| formula | space group | case | functional | conduction-band effective mass [mₑ] |
|---|---|---|---|---|
| Ba4BiI5 | Immm | +2.25% [010]/[001] shear strain | DFT (PBEsol) | 0.39 |
| C5H5NO3S | P21/c | - | rVV10 | 2.26 |